LAK on r2SCAN geometries run on non-crystalline In–Ga–Zn oxide with [In]:[Ga]:[Zn] = 2:1:1, H atom (neighbours Zn at 1.70 Å (which has 4 O), In at 1.82 Å (5 O); nearest O at 2.62 and 2.65 Å) at an O vacancy holding one H (charge +1; as H on metal; the missing O was bonded to 1 In, 1 Ga and 2 Zn; nearest metals In at 1.9 Å, Zn at 2.0 Å, Zn at 2.1 Å, Ga at 2.2 Å and Ga at 3.6 Å) (remark: such values missed their lab check, which had only other elements; a learned potential made the glass) finished: nuclear quadrupole coupling constant C_Q of ²H = 0.086 MHz, EFG asymmetry parameter η = 0.02
HSE06 on r2SCAN geometries run on amorphous In-Ga-Zn oxide (In:Ga:Zn = 4:1:1), H atom (neighbours Zn at 1.74 Å (which has 3 O), In at 2.32 Å (5 O), In at 2.37 Å (5 O); nearest O at 2.50 and 2.64 Å) at interstitial H (charge -1; as H on metal; nearest metals Zn at 1.7 Å, In at 2.3 Å, In at 2.4 Å, In at 2.5 Å and In at 3.0 Å) (remark: such values missed their lab check, which had only other elements; a learned potential made the glass; usually not the lowest form at this charge; includes a lasting rearrangement of the glass) finished: nuclear quadrupole coupling constant C_Q of ²H = 0.034 MHz, EFG asymmetry parameter η = 0.13
DFT-r2SCAN run on amorphous InGaZnO4, H atom (of a hydroxyl; nearest O at 0.995 and 1.73 Å; its O has Ga at 1.87 Å (which has 5 O), In at 2.09 Å (6 O)) at an O vacancy holding two H (charge +2; as one H on metal and a hydroxyl; the missing O was bonded to 2 In, 1 Ga and 1 Zn; nearest metals In at 2.0 Å, Zn at 2.1 Å, Ga at 2.3 Å, In at 2.8 Å and Zn at 3.2 Å) (remark: such values missed their lab check, which had only other elements; a learned potential made the glass) finished: nuclear quadrupole coupling constant C_Q of ²H = 0.203 MHz, EFG asymmetry parameter η = 0.12
HSE06 on r2SCAN geometries run on amorphous In-Ga oxide (In:Ga = 1:5), H atom (neighbours Ga at 1.53 Å (which has 3 O); nearest O at 2.23 and 2.44 Å) at an O vacancy holding one H (charge +1; as H on metal; the missing O was bonded to 3 Ga; nearest metals Ga at 2.0 Å, Ga at 2.2 Å, Ga at 2.7 Å, Ga at 3.0 Å and Ga at 3.3 Å) (remark: such values missed their lab check, which had only other elements; a learned potential made the glass; includes a lasting rearrangement of the glass) finished: nuclear quadrupole coupling constant C_Q of ²H = 0.077 MHz, EFG asymmetry parameter η = 0.17